Computed values

With RPBE, we obtain for diffusion of the pair of substitutional Mo and a vacancy on Al sites along the Σ3 (112)[1-10] symmetric tilt grain boundary in L12 Al3Sc (remark: not checked against measurements) an energy of the defect at the boundary minus that of the same defect in bulk Al3Sc of -1.06 eV.